Computed values

## Fe2CoNi (P4/mmm), (110) surface, 6.2 Å film
GGA-PBE results
magnetization M: 2.03 μB/atom

## Co, slab model of the (0001) surface, ca. 8 Å thick
GGA-PBEsol results
magnetization M: 1.65 μB/atom